Computed values

The ligand transfer O* + SiF4 → O-SiF3* + F*, which hands F to a top Al atom (originally bonded to 3 O) on clean amorphous Al2O3 surface (1.11 nm² supercell) was studied in HSE06-D3(BJ)//r²SCAN+rVV10 (remark: not checked against measurements; one patch of a glass that a learned potential made; the saddle may be that of another motion), where its energy barrier from the adsorbed state equals 0.00 eV, its energy of the TS referenced to the separated reactants equals -2.08 eV, its reverse barrier equals 0.05 eV and its overall activation energy, taken as the largest climb from any state to a later one equals 0.00 eV. Within ωB97M-V//r²SCAN+rVV10, the etch step (*Si)3SiF + HCl(g) → (*Si)2SiClF + *SiH (HCl breaking the Si-Si back bond) on (111) surface of silicon with one H atop every top-layer Si atom (1.15 nm² supercell) (remark: r2SCAN+rVV10 missed its lab check on barriers) is found to have an energy barrier from the adsorbed state of 1.99 eV, an energy of the TS referenced to the separated reactants of 1.78 eV and a reverse barrier of 2.06 eV.